We ran MS2 on trigonal CuV2 (P-3m1) (remark: doubtful: it includes the strain energy of another functional's geometry) and found that its formation energy is 0.16 eV per atom.